Computed values

We ran r2SCAN + T-matrix and Boltzmann transport on a C substitutional on O in α-Al2O3 (defect charge +4, off-center C resembling an interstitial next to a vacancy, scattering by free carriers excluded, 1e20 defects per cm³) (remark: this method missed its lab check on dopants that give free carriers) and found that its average phonon-defect scattering rate at 2 THz due to the mass difference only is 0.0015 ns⁻¹, its average phonon-defect scattering rate at 3 THz due to the mass difference only is 0.0073 ns⁻¹, its average phonon-defect scattering rate at 4 THz due to the mass difference only is 0.023 ns⁻¹, its average phonon-defect scattering rate at 6 THz due to the mass difference only is 0.11 ns⁻¹, its average phonon-defect scattering rate at 8 THz due to the mass difference only is 0.27 ns⁻¹ and its average phonon-defect scattering rate at 12 THz due to the mass difference only is 5.4 ns⁻¹.